Calculated properties

Formula & Case & Functional & Remark & Result \\
\hline
GaN (gallium nitride) & (B_Ga–Fᵢ) defect complex, charge 0, C1 but nearly Cs symmetry, local vibrational mode: the highest of 7, shared by the defect's B and F & PBEsol at r2SCAN's lattice & - & wave number within the harmonic approximation 1049 1/cm \\
AlN (aluminum nitride) & (Ca_Al–V_Al) defect complex, net magnetization 0 μB (q = 0), 1 μB (q = -1) & r2SCAN & a lower electronic state was found; the spin is unsure; such values missed their lab check & emission linewidth at 0 K for electron capture by the 0 charge state 0.62 eV; free-to-bound emission linewidth at 0 K (hole capture in charge state -1) 0.46 eV \\